DFT results

## cubic MoSi (P2_13), silicon-site gallium, x_Ga = 25%
r2SCAN meta-GGA results
remark: doubtful: the average over energy may be far from the value at the Fermi level itself, and can even change the other way
D(E) averaged from about 0.4 eV below to about 0.4 eV above E_F: 0.526 states/eV per atom

## hexagonal Ta2NbN3 (P-6), neutral niobium-on-tantalum antisite defect (6-fold site), periodic cell with 36 atoms
BLYP results
D(E) averaged from about 0.4 eV below to about 0.4 eV above E_F: 0.126 states/eV per atom

## Cu3Au-type HfRh3, hafnium-site scandium, 1 in every 8 substituted
GGA-PBE results
D(E) averaged from about 0.4 eV below to about 0.4 eV above E_F: 0.935 states/eV per atom

## Ni, iron at a substitutional site, 1 in every 27 substituted
GGA-PBE results
D(E) averaged from about 0.4 eV below to about 0.4 eV above E_F: 1.417 states/eV per atom
electron spin polarization in an energy window around E_F: -67.01 %
total spin magnetic moment of the cell: 19.41 μB
largest atomic spin magnetic moment: 2.825 μB

## orthorhombic TiTaSi4 (Amm2), silicon-site germanium (site 4 of 4), x_Ge = 5%
DFT-LDA results
D(E) averaged from about 0.4 eV below to about 0.4 eV above E_F: 0.430 states/eV per atom

## hexagonal Si5C (P-6m2), neutral silicon vacancy (site 1 of 5), periodic cell with 36 atoms
GFN1-xTB (tight binding) results
D(E) averaged from about 0.4 eV below to about 0.4 eV above E_F: 0.371 states/eV per atom

## monoclinic Mn4S5O3 (Pm)
GGA-PBEsol results
remark: not the ground state
D(E) averaged from about 0.4 eV below to about 0.4 eV above E_F: 0.382 states/eV per atom
electron spin polarization in an energy window around E_F: -0.82 %
largest atomic spin magnetic moment: 2.873 μB
mixing enthalpy with respect to Pnma MnO2 and Pnma MnS2: 96.44 meV/atom

## trigonal Hf4Nb2CN5 (P-3m1), nitrogen-site oxygen (site 3 of 3), x_O = 20%
rSCAN results
D(E) averaged from about 0.4 eV below to about 0.4 eV above E_F: 0.275 states/eV per atom

## trigonal NbN (P-3m1), nitrogen-site carbon, 1 in every 18 substituted
r2SCAN meta-GGA results
D(E) averaged from about 0.4 eV below to about 0.4 eV above E_F: 0.314 states/eV per atom

## orthorhombic Ti4CN3 (Pmmm), neutral nitrogen-on-carbon antisite defect, periodic cell with 32 atoms
DFT-LDA results
D(E) averaged from about 0.4 eV below to about 0.4 eV above E_F: 0.378 states/eV per atom

## rock-salt ZrN (Fm-3m)
DFT-LDA results
D(E) averaged from about 0.4 eV below to about 0.4 eV above E_F: 0.319 states/eV per atom

## trigonal Ga3AsSb2 (P3m1), arsenic-site tellurium, 1 in every 4 substituted
SCAN results
D(E) averaged from about 0.4 eV below to about 0.4 eV above E_F: 0.123 states/eV per atom